Computed values

NiSi(010) (clean surface, Pnma indexing, b = shortest axis), C atom (in CH3AlCl; bonded to 3 H and Al) of reacted AlMe2Cl (split into CH3AlCl (on Ni and Si) and CH3 (on Si)), coverage 0.89 × 10¹⁴ cm⁻²; PBEsol ΔSCF on r2SCAN+rVV10 geometries (remark: not checked against measurements; the thin slab distorts; the surface is metastable, as it has a lower form; other products may be lower); core-level C 1s binding-energy shift (relative to C bonded to 3 H and Al in gaseous AlMe2Cl, after adding the adsorbate-free surface's work function) -1.80 eV
(111) face of TiN with a full O adlayer, one-third H-capped, occupying the positions of the missing next N layer, C atom (in C7H18NSi, which has no bond to the surface; bonded to 2 H and 2 C; one of 2 alike) of reacted trimethyl(pyrrolidino)silane (turned into C7H18NSi (with H from the slab, with no bond to the surface)), coverage 1.08 × 10¹⁴ cm⁻²; RPBE ΔSCF on r2SCAN+rVV10 geometries (remark: not checked against measurements; an idealized termination; other products may be lower; the hole is probably overscreened in this small cell; a charge-transfer final state, so the main line may lie higher); core-level C 1s binding-energy shift (relative to C bonded to 2 H and 2 C in gaseous SiMe3(NC4H8), after adding the adsorbate-free surface's work function) -0.56 eV
Si0.5Ge0.5(100)-(2×1), with one H on each dimer atom, C atom (in C5H13AlO; bonded to 3 H and Al; one of 2 alike) of reacted AlMe2(OiPr) (inserted into a surface Ge-Si bond), coverage 0.82 per nm²; PBEsol ΔSCF on r2SCAN+rVV10 geometries (remark: not checked against measurements; one random arrangement of the alloy; other products may be lower); core-level C 1s binding-energy shift (relative to C bonded to 3 H and Al in gaseous AlMe2(OiPr)) -1.61 eV
H/Ru(0001) (1 ML, fcc hollow), C atom (in C6H19N2Si, which has no bond to the surface; bonded to 3 H and N; C-N 1.46 Å) of reacted SiMe2(NMe2)2 (turned into C6H19N2Si (with H from the slab, with no bond to the surface)), coverage 0.99 × 10¹⁴ cm⁻²; PBEsol ΔSCF on r2SCAN+rVV10 geometries (remark: not checked against measurements; other products may be lower; the hole is probably overscreened in this small cell; a charge-transfer final state, so the main line may lie higher); core-level C 1s binding-energy shift (relative to C bonded to 3 H and N in gaseous SiMe2(NMe2)2, after adding the adsorbate-free surface's work function) 0.49 eV
bare wurtzite ZnO(10-10), C atom (in C6H18HfN3; bonded to 3 H and N; one of 6 alike) of the adsorbed product of the step Hf(NMe2)4 → Hf(NMe2)3* + NMe2*, coverage 0.75 per nm²; HSE06 ΔSCF on r2SCAN+rVV10 geometries (remark: not checked against measurements; the product may have lower forms); core-level C 1s binding-energy shift (relative to C bonded to 3 H and N in gaseous Hf(NMe2)4) -0.20 eV
4H-SiC [P63mc], O on C's site next to a vacancy of Si, 4H polytype, charge -2, on the Si site with 4 C at 1.88 to 1.89 Å and the C site with 4 Si at 1.88 to 1.90 Å, atom: C with 3 Si at 1.77 to 1.78 Å, 2.1 Å from the defect; PBEsol ΔSCF on r2SCAN geometries (remark: such values missed their lab check); core-level C 1s binding-energy shift (relative to the same site in the perfect crystal) -2.52 eV; core-level C 1s binding-energy shift (relative to the mean over C's sites in the perfect crystal) -2.55 eV
SiO2/4H-SiC stack with (0001) and (000-1) interfaces, C atom (bonded to 1 C at 1.48 Å and 4 Si at 1.70 to 2.06 Å; 2.4 Å from the defect's centre; 4.0 Å into the 4H-SiC from the interface at the C face (000-1) of 4H-SiC) at interstitial C (charge -2; 5.9 Å into the 4H-SiC from the interface at the C face (000-1) of 4H-SiC) in a stack; r2SCAN ΔSCF on HSE06 geometries (remark: atoms' shifts narrowly missed their lab check; one small model of the interface; includes a wider rearrangement of the stack; atoms move off their sites); core-level C 1s binding-energy shift (relative to the same atom without the defect) -2.39 eV
bare W(110), C atom (in C8H23N4Ti; bonded to 3 H and N; one of 6 alike) of reacted Ti(NMe2)4 (split into C8H23N4Ti (on W) and H (on W)), coverage 0.88 per nm²; RPBE ΔSCF on r2SCAN+rVV10 geometries (remark: not checked against measurements; other products may be lower; the hole is probably overscreened in this small cell; a charge-transfer final state, so the main line may lie higher); core-level C 1s binding-energy shift (relative to C bonded to 3 H and N in gaseous Ti(NMe2)4, after adding the adsorbate-free surface's work function) 0.36 eV
hydroxyl-covered monoclinic HfO2(-111) with OH densities of 2.3 nm⁻² (terminal) and 2.3 nm⁻² (bridging), C atom (in C7H12HfNO; bonded to 3 H and N; one of 2 alike) of the adsorbed product of the step O-Hf(C5H5)(NMe2)2* + H2O → O-Hf(C5H5)(NMe2)(OH)* + HNMe2 (earlier: HfCp(NMe2)3 binds at O-H and loses NMe2 as HNMe2), coverage 0.76 × 10¹⁴ cm⁻²; PBEsol ΔSCF on r2SCAN+rVV10 geometries (remark: not checked against measurements; the product may have lower forms); core-level C 1s binding-energy shift (relative to C bonded to 3 H and N in gaseous HfCp(NMe2)3) -0.64 eV
(101)-oriented α-cristobalite SiO2 with a single-silanol surface concentration of 4.9 × 10¹⁴ cm⁻², C atom (in C5H13OSi; bonded to 3 H and Si; one of 2 alike) of the adsorbed product of the step O-SiMe2(NMe2)* + iPrOH → O-SiMe2(OiPr)* + HNMe2 (earlier: SiMe2(NMe2)2 binds at O-H and loses NMe2 as HNMe2), coverage 0.61 × 10¹⁴ cm⁻²; HSE06 ΔSCF on r2SCAN+rVV10 geometries (remark: not checked against measurements; the product may have lower forms); core-level C 1s binding-energy shift (relative to C bonded to 3 H and Si in gaseous SiMe2(NMe2)2) 0.56 eV
clean Cu(111), C atom (bonded to 3 H and N) of intact adsorbed MeNH2, coverage 1.14 × 10¹⁴ cm⁻²; PBEsol ΔSCF on r2SCAN+rVV10 geometries (remark: not checked against measurements); core-level C 1s binding-energy shift (relative to C bonded to 3 H and N in gaseous MeNH2, after adding the adsorbate-free surface's work function) -0.82 eV
dimerized Si(100) (2×1) with a monolayer of H, one on each dimer atom, C atom (in C9H17HfN2; bonded to H, 2 C and Hf; one of 5 alike) of the adsorbed product of the step Si-H* + HfCp(NMe2)3 → Si-Hf(C5H5)(NMe2)2* + HNMe2, coverage 0.85 × 10¹⁴ cm⁻²; HSE06 ΔSCF on r2SCAN+rVV10 geometries (remark: not checked against measurements; the product may have lower forms); core-level C 1s binding-energy shift (relative to C bonded to H, 2 C and Hf in gaseous HfCp(NMe2)3) -0.32 eV